First-principles data

Sn4STe3 [#166] was studied in DFT-LDA, where its volume equals 28.4 Å³/atom.
Within DFT (PBEsol), SnTi2Ca2SiO10 [#5] (+2.25% biaxial strain in the (010) plane) is found to have an energy relative to the unstrained cell of 6.864 meV/atom and a mean in-plane stress, positive in tension of 3.826 GPa.
SnCd2GeP4 [#82] was studied in r2SCAN+rVV10, where its formation energy equals -0.16 eV/atom.
Bi3Cd2Mg2Li4Sb [#42] was studied in DFT (PBEsol), where its bulk modulus equals 36 GPa.
Within SOGGA, Mo3TaTi2 [#6] is found to have a density of states within about 0.4 eV of the Fermi level of 0.918 states/eV per atom.
Within PET-OMat-S+D3(BJ) (machine-learned potential), Al2Ga2In3As7 [#160] is found to have a volume of 25.2 Å³/atom.
Ag6N2O6SeS [R3] was studied in MACE-MPA-0 (machine-learned potential), where its transverse speed of sound in a polycrystal equals 1.380 km/s and its elastic Debye temperature equals 185.4 K.
HgCd5S5Se [#156] was studied in PET-MAD-S 1.6 (machine-learned potential) (remark: without LO-TO splitting), where its highest zone-center phonon frequency equals 296 cm-1.
Within r2SCAN meta-GGA, Y2O2S [P63/mmc] (remark: without LO-TO splitting) is found to have a highest zone-center phonon frequency of 564 cm-1.
TaN2F4 [#2] (+3% uniaxial strain along [001]) was studied in HSE12s, where its density of states within about 0.2 eV of the Fermi level equals 0.702 states/eV per atom.
Within MACE-MPA-0 (machine-learned potential), TiPbLa2O6 [#148] is found to have an elastic constant C44 of 30.24 GPa, a Poisson's ratio (Hill average) of 0.322, a longitudinal speed of sound in a polycrystal of 4.678 km/s, a transverse speed of sound in a polycrystal of 2.399 km/s and an elastic Debye temperature of 321.9 K.
Within PET-OMat-S (machine-learned potential), Al3TlP4 [#156] is found to have a bulk modulus of 72 GPa.